Simulation summary

[DFT-r2SCAN] Cs2RuF8 in C2/m: electron effective mass along the c axis = 48 m0
[DFT-r2SCAN] CaMg2Ni9 in R-3m: site-projected magnetic moment of Ca = -0.04 μ_B
[DFT-r2SCAN] La2PtAu3Ga4 in P-4m2: N(E_F) = 0.49 per eV per atom
[DFT-r2SCAN] Sr5Mg in C2/m (remark: metallic, and in good metals electrons carry most of the heat): bulk/shear modulus ratio = 1.68, longitudinal elastic wave velocity (v_l) = 3.08 km/s, transverse speed of sound = 1.77 km/s, average sound velocity = 1.97 km/s, characteristic Debye temperature Θ = 159 K, lower limit of lattice thermal conductivity = 0.27 W/(m K)
[r²SCAN+rVV10] Rb2Cr2UTe6 in C2/m: average electron effective mass = 1.20 m0
[r²SCAN+rVV10] K3PbPu3Se8 in R-3m: N(E_F) = 0.59 per eV per atom
[r²SCAN+U] InV2O6 in C2: CB effective mass m_e* at 17° from the a* direction = 1.3 m0, electron effective mass along [010] = 2.0 m0, effective electron mass at 17° to the c direction = 3.1 m0
[DFT-r2SCAN] Sc6Mg2ON in Fm-3m: small-sphere absorption in water over the 400–700 nm range = 17 μm²/μm³, small-sphere absorption in water over the 700–1350 nm range = 5.9 μm²/μm³